First-principles data

Task: estimate the PBEsol ΔSCF on r2SCAN+rVV10 geometries result for a C atom (bonded to H, O and 2 C; one of 4 alike) of intact adsorbed Ti(OiPr)4 on bare Ir(111) (coverage 0.63 per nm²) (remark: its lab check passed, but had no case like this).
Answer: C 1s binding energy (referenced to the Fermi level, calibrated to one measured line) 285.82 eV

Task: estimate the DFT-HSE06 result for Sn on Si's site next to Te on Si's site in diamond cubic Si (Fd-3m) (charge +1, spin 1/2, about C3v symmetry, nucleus: Si with 4 Si at 2.35 to 2.36 Å, 4.49 Å from the atom with the most spin, mean of 3 alike) (remark: probably depends on the cell's size; the isotropic part lacks core polarization).
Answer: smallest-magnitude principal value of the ²⁹Si hyperfine tensor -13.2 MHz, intermediate-magnitude principal value of the ²⁹Si hyperfine tensor -13.3 MHz and largest-magnitude principal value of the ²⁹Si hyperfine tensor -13.6 MHz

Q: What does RPBE on r2SCAN geometries give for Zn on Nb's site in NbC (Fm-3m) (remark: not checked against measurements; the ideal crystal is unstable in this method)?
A: The dissolution energy of Zn with elemental bulk Zn and Nb as reference states is 3.88 eV.

Q: What does DFT-r2SCAN give for an In atom (bonded to 6 O; 3.62 Å from the defect) at interstitial H (charge +1; as a hydroxyl; nearest metals Zn at 2.4 Å, In at 2.7 Å, In at 2.8 Å, In at 3.0 Å and In at 3.5 Å) in indium zinc oxide (amorphous, 5 In per 1 Zn) (remark: not checked against measurements; a learned potential made the glass; without the cell's charged background, about 0.2 eV higher per unit of positive charge; with the core hole its sign may differ)?
A: The In 1s BE shift (initial state only) vs. mean In BE of the defect-free film is -0.13 eV and the defect-induced initial-state shift in the In 1s binding energy of the same atom is 0.00 eV.

Q: What does r2SCAN with HSE06 band edges + a polaron self-interaction correction give for Sr substituting for Ga (Sr_Ga) in GaAl7N8 (Cm) (ordered alloy) (remark: such peaks were too low in GaN; this method missed its lab check on levels)?
A: The emission maximum assuming radiative electron capture by a center of charge 0 is 2.76 eV.

Task: estimate the r2SCAN+rVV10 result for one F atom on a free-standing trigonal prismatic (1H) WS2 monolayer with one top-plane S atom removed (remark: r2SCAN+rVV10 missed the one such barrier measured; bonds of the sheet break open; the atom probably desorbs more easily than it passes).
Answer: activation energy for crossing the sheet downward from its landing site 6.16 eV and barrier to pass through the sheet from where it lands, from below 3.55 eV

Task: estimate the DFT-HSE06 result for an Au interstitial (Au_i) in wurtzite gallium(III) nitride (P63mc) (charge +2, spin 1/2, about Cs symmetry, nucleus: N with 2 Ga at 1.89 Å and 1 Au at 1.90 Å, with the most spin).
Answer: PAW-sphere p spin population of the atom 0.491 electrons

Task: estimate the LAK on r2SCAN geometries result for α-phase Ga2O3 (R-3c) where Sn occupies 1.56% of the Ga sites, dopant density 6.5 × 10²⁰ cm⁻³ (without spin-orbit coupling, periodic arrangement of neutral dopant atoms, undoped bulk r2SCAN cell dimensions) (remark: not checked against measurements).
Answer: number of free electrons donated by each dopant atom 1